AlPt4Fe3 (Pmmm, orthorhombic) / GGA-PBEsol / B0 223 GPa
Ge3SnSeTe3 (R3m) / MACE-MPA-0 (machine-learned potential) / B0 31 GPa
WScF6 (Fm-3m, cubic) / GGA-PBEsol / B0 105 GPa
Hg3CdS4 (R3m, rhombohedral) / Stillinger-Weber (force field) / B0 67 GPa
RhPdAs (P4/nmm) / HISS / B0 177 GPa
SnCuAuTe3 (P21/m, monoclinic) / PET-OMAD-S (machine-learned potential) / B0 47 GPa
InSbO4 (Cmmm, orthorhombic), lattice parameters set to BiSbO4 values / GGA-PBEsol / B0 68 GPa
La2Se2HF (P-6m2) / HSE06 / B0 80 GPa
RhNi2Cu2Al5 (P4mm) / GGA-PBEsol / B0 162 GPa
PbZr4SiN2 (P2/m, monoclinic) / r²SCAN / B0 146 GPa
Pt7Ru2 (P-31m, trigonal) / r²SCAN / B0 285 GPa
V2TiWS8 (Pmm2) / rVV10 / B0 52 GPa
Ga3In4P3As4 (R3m, rhombohedral) / PET-OMat-S (machine-learned potential) / B0 56 GPa
AlGaS2 (P-6m2, hexagonal) / rev-vdW-DF2 / B0 35 GPa
In3Zr5 (Cmmm, orthorhombic) / GGA-PBEsol / B0 101 GPa
PbSn3Co2 (Pn-3m, cubic) / r²SCAN / B0 99 GPa
Ni2Pd3PtSi3 (Amm2, orthorhombic) / PET-OMat-S (machine-learned potential) / B0 180 GPa
ZnPd3 (Cmmm, orthorhombic) / GGA-PBEsol / B0 186 GPa
Co2CrMn5Mo4 (C2/m, monoclinic) / GGA-PBEsol / B0 302 GPa
AlNiRu2 (P4/mmm, tetragonal) / GGA-PBEsol / B0 250 GPa
Hg2SnGeP4 (I-4) / MACE-MPA-0 (machine-learned potential) / B0 66 GPa
AlCuTi2 (Pmmm, orthorhombic) / PET-OMat-S (machine-learned potential) / B0 115 GPa
Fe3CoPt4Ni4 (Pmm2) / EAM (force field) / B0 192 GPa
Pd5VAs (P4/mmm, tetragonal) / LDA / B0 202 GPa